First-principles data

| formula | symmetry | case | theory | remark | result |
|---|---|---|---|---|---|
| InGaZnO₄ (indium gallium zinc oxide) | P2/m | V_{O}-Hᵢ associate, cations ordered, O site, first shell of 1 Ga + 3 In with mean distance 2.15 Å, m_tot = 0 μB at q = +3 and 1 μB at q = +2, metastable (not lowest-energy) state at q = +2 | r2SCAN | one charge is never the lowest (negative U); the pair isn't bound at some charges; such energies were too low in their lab check | vertical photoionisation energy for electron release from charge state +2 1.01 eV; vertical PL energy, valence band hole captured by the defect at q = +2 0.78 eV |
| Ru | P6₃/mmc | free-standing (10-10) slab, 0.23 nm thick,, 2 atomic layers thick, both Ru surface layers 0.78 Å above the subsurface layer as cut, current in the [1-210] direction at 300 K | RPBE on rescaled r2SCAN geometries | not checked against measurements; the relaxation wasn't fully converged | ballistic conductance normalised to width 6.85 G₀/nm; conductance per unit cross-section in the ballistic limit 2.24 ×10¹⁵ S/m²; ballistic conductance per unit area relative to bulk 1.56; fraction of bulk conductivity at the same constant scattering time 1.39; percentage of ballistic conductance carried by majority-spin electrons 42 % |
| Ca-doped polar orthorhombic HfO₂ (Pca2₁) with Ca on 3.12% of cation sites and charge-compensating vacancies on 1.56% of O sites | - | lattice-matched to the polar phase's (111) plane under +1% biaxial strain, own minimum-energy orientation, cation disorder from a single Hf₃₁CaO₆₃ SQS | HSE06 on r2SCAN+rVV10 geometries | not checked against measurements | energy of the highest filled state with respect to the polar Pca2_1 film's, with the anions as the alignment reference 0.00 eV; CBM position referenced to the CBM of the polar Pca21 film, using anion alignment 0.00 eV |
| HfO₂ in the polar orthorhombic Pca2_1 phase | - | (111) film at -3% in-plane biaxial strain, single-domain switching, polar and nonpolar (spacer) layers trading places | r2SCAN+rVV10 | - | transition-state cell volume normalised by the number of cation sites 32.91 Å³; computed band gap (at the transition state) 5.2 eV |